α-quartz SiO2 [P3221], Mg on Si's site next to S on O's site, charge +2, C1 symmetry | HSE06 at r2SCAN's lattice | average S–O bond length over 2 bonds to the defect S 1.593 angstrom
beta-Ga2O3 [C2/m], Mg on Ga's site next to S on O's site, charge +3, at a 6-fold site of Ga and a 3-fold site of O, C1 symmetry | PBEsol at r2SCAN's lattice | average S–O bond length over 2 bonds to the defect S 1.610 angstrom